Calculated properties

[ωB97M-V without VV10//ωB97X-D3(BJ)] gaseous NbCl4(NHtBu), name: (tert-butylamido)tetrachloroniobium (remark: not checked against measurements): isotropic static electronic polarizability = 24.3 Å3
[ωB97M-V without VV10//ωB97X-D3(BJ)] gaseous P(NH2)(NHtBu)2, name: aminobis(tert-butylamino)phosphine (remark: not checked against measurements): isotropic static electronic polarizability = 22.7 Å3
[ωB97M-V without VV10//ωB97X-D3(BJ)] gaseous MgCp(NEt2), name: (cyclopentadienyl)(diethylamido)magnesium (remark: not checked against measurements): isotropic static electronic polarizability = 19.8 Å3
[ωB97M-V without VV10//ωB97X-D3(BJ)] gaseous Mn(NH2)(CO)3, name: amidotricarbonylmanganese (remark: not checked against measurements): isotropic static electronic polarizability = 12.8 Å3
[ωB97M-V without VV10//ωB97X-D3(BJ)] gaseous Co(CF3)(CO)3, name: tricarbonyl(trifluoromethyl)cobalt (remark: not checked against measurements; a ground state's spin is unsure): isotropic static electronic polarizability = 13.1 Å3
[ωB97M-V without VV10//ωB97X-D3(BJ)] gaseous Mo(CO)5(SMe2), name: pentacarbonyl(dimethyl sulfide)molybdenum (remark: not checked against measurements): isotropic static electronic polarizability = 25.5 Å3